Computed values

Compound  Functional  Remark  Ni-C distance in the transition state (breaking bond) [Å]  Magnitude of the transition state's imaginary frequency (rigid slab) [cm-1]  Net Bader charge on the adsorbate in the transition state [e]  Zero-point correction to the forward barrier [eV]
the reaction Ni(cyclo[CCHCHCHCH])* → Ni* + cyclo[CCHCHCHCH]* on Ni/Si-terminated NiSi(111)  rev-vdW-DF2  the saddle is mainly another motion than the bond's breaking  2.08  33  -1.09  -0.07